{"formula": "Sc2AgGa", "sg": "P4/mmm", "xc": "PET-OMAD-S (machine-learned potential)", "incompressibility [GPa]": 82}
{"formula": "Ti2Al3", "sg": "I4/mmm", "xc": "EAM (force field)", "remark": "doubtful: it relaxed to a cell whose proportions differ from the given one's by over 8%", "incompressibility [GPa]": 113}